AgHg2GaS4 (I-42m)
functional: r2SCAN
net magnetic moment μ: 0.0 μB per atom

monoclinic Hf8C2O (No. 12), P interstitial defect (P_i)
functional: r2SCAN
binding energy of an extra phosphorus atom to the host lattice: 1.23 eV
excess volume of the cell with one added P atom over the pristine cell: 13.9 Å³
change in total magnetization of the cell upon insertion of one P atom: 0.00 Bohr magnetons

hexagonal AlNb2B6 (No. 191)
functional: r2SCAN+rVV10
calculated energy gap: 0.0 eV

tetragonal MgCu2O4 (No. 141)
functional: HSE06
calculated direct gap E_g^dir: 2.73 eV

hexagonal InPtLi4 (No. 191), neutral vacancy on the Pt sublattice (V_Pt), μ_Pt at the Pt-rich limit
functional: r2SCAN
formation enthalpy: 2.5 eV

orthorhombic Nb7B4C4 (No. 71)
functional: r2SCAN
calculated density: 7.51 g cm⁻³
ΔE vs. competing phases: -6 meV atom⁻¹
atomisation energy per atom: 7.44 eV atom⁻¹
total density of states (TDOS) at E_F: 0.19 per eV per atom

orthorhombic FeZrP (No. 62)
functional: r2SCAN
net magnetic moment μ: 0.0 μB per atom

tetragonal Al2Pd5Y (No. 139), (114)-oriented surface
functional: r2SCAN
WF: 4.4 eV

trigonal Ta2CSe2 (No. 156), (01-13)-oriented surface
functional: vdW-DF-cx
surface energy σ: 1.4 J m-2

orthorhombic OsZrP (No. 62)
functional: r2SCAN
bulk modulus K: 241 GPa

tetragonal Bi3In5 (No. 140), (112)-oriented surface
functional: r2SCAN+rVV10
surface energy σ: 0.5 J m-2

tetragonal Pd4CaP3 (No. 123)
functional: r2SCAN
average volume per atom: 16 Å^3/atom

tetragonal CuTi2 (No. 139)
functional: r2SCAN
net magnetic moment μ: 0.0 μB per atom

trigonal GaRh3Sc2 (No. 164), (10-14)-oriented surface
functional: RPBE
remark: on (10−14), next to Rh and Sc
final-state energy E_FS for CH4 dissociation (adjacent fragments, RPBE): -0.13 eV

V2C (P-3m1), (01-11) surface
functional: r2SCAN
WF: 4.7 eV

monoclinic ordered Zr0.5Ti2.5N2 (No. 12), (11-2)-oriented surface
functional: r2SCAN
WF: 3.2 eV